Simulation summary

1. ZrGe2 on InGaAs2(110): DFT (r2SCAN) interface energy per unit area 0.625 J m-2